NaGe3P3 (space group Pmc2_1, #26) / r2SCAN, Reuss's bound at 300 K / Reuss bulk modulus at 300 K by r2SCAN: 28.0 GPa